Computed values

We ran OFR2 on the Co-Ag-Ti-Al compound CoAg₃Ti₃Al (#21) (remark: doubtful: it includes the strain energy of another functional's geometry) and found that its formation energy per atom is 0.0 eV atom⁻¹.